Simulation summary

## trigonal PtS2 (platinum disulfide) (No. 164), nanosheet, 3 layers
PBE+D3(BJ) results
valence band maximum below the vacuum level: 5.40 eV

## SnGeO4 (P21/c), (001) surface, 9.8 Å film
PBE+D3(BJ) results
valence band maximum below the vacuum level: 7.51 eV